Crystal; Space group; Functional; Remark; Enthalpy of mixing ΔH_mix from the Immm end members Sc3AsSe2 and Sc3AsS2 [meV/atom]
As1 S1 Sc3 Se1; Imm2, no. 44; AM05; doubtful: it includes the strain energy of another functional's geometry; 3.923